DFT results

Task: estimate the r2SCAN result for ThSi3N (P-3m1).
Answer: formation energy -0.8 eV per atom